Calculated properties

## chalcopyrite GaAlAs2 (space group I-42d)
r2SCAN meta-GGA results
n-type DOS effective mass: 1.1 m_0
effective DOS N_c (T = 300 K): 2.7e+19 cm^-3
energy of the next conduction band above the lowest one: 0.00 eV
valence-band hole effective mass: 0.45 m_0
hole density-of-states effective mass: 1.5 m_0
N_v at room temperature: 4.4e+19 cm^-3

## La5GdN6 (space group P1)
r2SCAN meta-GGA results
average QTAIM atomic volume of La: 20.0 Å^3
average QTAIM atomic volume of Gd: 16.4 Å^3
average QTAIM atomic volume of N: 17.0 Å^3

## sodium zinc phosphide (Na4ZnP2) (space group R-3m)
r²SCAN+rVV10 results
average volume per atom: 24.5 Å³ per atom

## TaNbMn (space group I4mm)
r2SCAN meta-GGA results
unscreened intraband plasma energy: 5.37 eV
smallest principal Drude plasma energy ħω_p: 4.16 eV
energy of the lowest-lying plasmon: 10.62 eV
solar absorptivity of the opaque material: 38 %
T_vis of a 10 nm film: 10 %
energy width ΔE of the hyperbolic window: 0.00 eV

## V2Os3Si2 (space group R3m)
r2SCAN meta-GGA results
average QTAIM atomic volume of V: 9.2 Å^3
average QTAIM atomic volume of Os: 18.9 Å^3
average QTAIM atomic volume of Si: 12.0 Å^3

## La3Pd2Ag3 (space group Cmcm)
r2SCAN meta-GGA results
energy width ΔE of the hyperbolic window: 0.00 eV
average imaginary part of the interband relative permittivity (800–2500 nm): 36

## Ta2NbRu intermetallic (space group P4/mmm)
r2SCAN meta-GGA results
DOS at E_F with SOC: 0.45 per eV per atom
cohesive energy with SOC: 7.19 eV atom⁻¹

## Ti4Rh4Pt5 intermetallic (space group I4/m)
r2SCAN meta-GGA results
average QTAIM atomic volume of Ti: 8.9 Å^3
average QTAIM atomic volume of Rh: 16.6 Å^3
average QTAIM atomic volume of Pt: 18.1 Å^3

## rubidium barium thorium oxide (Rb2BaThO4) (space group P2/m)
r2SCAN meta-GGA results
average volume per atom: 20.8 Å³ per atom

## Ta6FeAs2 (space group P-62m)
r2SCAN meta-GGA results
DOS at E_F with SOC: 0.60 per eV per atom

## Cs3CoBr5 (space group I4/mcm)
r²SCAN+U+rVV10 results
conduction-band effective mass: 17.00 m_0

## rhodium copper antimonide (Rh2CuSb) (space group I4/mmm)
r2SCAN meta-GGA results
CIELAB lightness: 77
CIELAB red-green coordinate a*: 0.00
colour coordinate b*: 6
chroma (C*_ab): 6

## zinc manganese selenide (ZnMnSe2) (space group R3m)
r2SCAN meta-GGA results
average Zn Bader charge: 0.84 e
average Mn Bader charge: 1.12 e
average Se Bader charge: -0.98 e

## Sr2BN2H (space group Pnma)
r²SCAN + spin-orbit coupling results
SOC-induced valence-band spin splitting: 0.00 meV
valence-band spin-splitting strength α_v: 0.00 eV Å
CB spin splitting: 0.00 meV
spin-splitting parameter α of the conduction band: 0.00 eV Å

## Pd5B (space group Cm)
r2SCAN meta-GGA results
C46: -18.8 GPa

## Ta9O21(PO4) (space group I-4)
r2SCAN meta-GGA results
average QTAIM atomic volume of Ta: 9.3 Å^3
average QTAIM atomic volume of P: 2.7 Å^3
average QTAIM atomic volume of O: 14.8 Å^3

## Na3Ba7Pd2 intermetallic (space group Cmmm)
r2SCAN meta-GGA results
plasma energy: 2.15 eV
RMS Fermi velocity: 3.47 ×10⁵ m/s
λ × ρ_0: 40.0 ×10⁻¹⁶ Ω m²
ω_p,min: 1.86 eV
maximum plasma frequency: 2.37 eV
best-axis ρλ: 32.6 ×10⁻¹⁶ Ω m²

## Cr2GeTe6 (space group P-31m)
r²SCAN+rVV10 results
magnitude of the Ge quadrupole coupling constant: 5.72 MHz
highest nuclear quadrupole resonance frequency of germanium: 0.953 MHz
zz component of the Te electric-field-gradient tensor in its principal axis system: 31.3 ×10²¹ V/m²
tellurium electric field gradient (EFG) asymmetry parameter: 0.36

## cesium manganese molybdenum chloride (CsMnMoCl6) (space group P312)
r²SCAN+U+rVV10 results
n-type DOS effective mass: 8.6 m_0
effective DOS N_c (T = 300 K): 6.4e+20 cm^-3
energy offset of the next same-spin conduction band: 0.01 eV
energy distance to the bottom of the conduction band of opposite spin: 0.28 eV
valence-band hole effective mass: 13 m_0
hole density-of-states effective mass: 8.1 m_0

## calcium scandium molybdenum oxide (CaSc2MoO6) (space group P1)
HSE06 hybrid DFT results
theoretical E_gap: 2.01 eV

## PdPtCu14 intermetallic (space group Amm2)
r2SCAN meta-GGA results
average volume per atom: 12.0 Å³ per atom

## V6NiGa intermetallic (space group Pm-3)
r2SCAN meta-GGA results
V 3d projected DOS at the Fermi level (states/eV per V atom): 1.15
Ni 3d projected DOS at the Fermi level (states/eV per Ni atom): 0.56
Ga 4s projected DOS at the Fermi level (states/eV per Ga atom): 0.026
Ga 4p projected DOS at the Fermi level (states/eV per Ga atom): 0.19

## CrTlGeCl6 (space group P312)
r²SCAN+U+rVV10 results
energy separation to the next valence band of the same spin: 0.17 eV

## hafnium phosphide (Hf5P6) (space group C2/m)
r2SCAN meta-GGA results
modulus of elasticity in shear: 80.5 GPa
Young's modulus: 196 GPa
Poisson ratio (ν): 0.21
theoretical density: 8.47 g/cm3
bulk modulus of elasticity: 114 GPa
universal anisotropy index A^U: 0.62

## ScCoGa4 intermetallic (space group Cmcm)
r2SCAN meta-GGA results
ε_2 at 3 eV excluding the intraband (Drude) term: 19
ε_2 at 5 eV excluding the intraband (Drude) term: 11

## Rb2CoBr4 (space group Pnma)
HSE06 hybrid DFT results
theoretical direct band gap: 4.19 eV

## manganese gallium molybdenum oxide (MnGaMoO6) (space group P42nm)
r²SCAN+U results
magnetic moment per atom: 0.44 μ_B/atom

## BaY4Au5 intermetallic (space group P4/mmm)
r2SCAN meta-GGA results
unscreened intraband plasma energy: 4.28 eV
smallest principal Drude plasma energy ħω_p: 2.45 eV
energy of the lowest-lying plasmon: 11.66 eV
localized surface plasmon resonance quality factor −ε_1/ε_2 at 633 nm: 0.56
solar absorptivity of the opaque material: 39 %
T_vis of a 10 nm film: 53 %

## La3Cu2Zn2Si4 (space group Immm)
r2SCAN meta-GGA results
absorption cross section per particle volume (C_abs/V) for a small sphere immersed in water, 400 to 700 nm: 12 μm²/μm³
absorption cross section per particle volume (C_abs/V) for a small sphere immersed in water, 700 to 1350 nm: 5.3 μm²/μm³

## cesium europium vanadium sulfide (CsEuVS4) (space group P21/m)
r²SCAN+rVV10 results
5p orbital population per Cs atom (occupied states): 6.0
centroid of the occupied Cs 5p PDOS (E_VBM = 0): -8.79 eV
5d orbital population per Eu atom (occupied states): 1.5
4f orbital population per Eu atom (occupied states): 6.8
centroid of the occupied Eu 4f PDOS (E_VBM = 0): -0.15 eV
3d orbital population per V atom (occupied states): 3.7

## AcPuN2Br (space group P21/m)
r2SCAN meta-GGA results
n-type DOS effective mass: 11 m_0
effective DOS N_c (T = 300 K): 9.7e+20 cm^-3
energy offset of the next same-spin conduction band: 0.02 eV
valence-band hole effective mass: 5.5 m_0
hole density-of-states effective mass: 7.6 m_0
N_v at room temperature: 5.3e+20 cm^-3

## Mn3Fe2TiP6O24 (space group P1)
r²SCAN+U results
zz component of the Ti electric-field-gradient tensor in its principal axis system: -1.01 ×10²¹ V/m²
titanium electric field gradient (EFG) asymmetry parameter: 0.71
magnitude of the Ti quadrupole coupling constant: 6.05 MHz
highest nuclear quadrupole resonance frequency of titanium: 1.23 MHz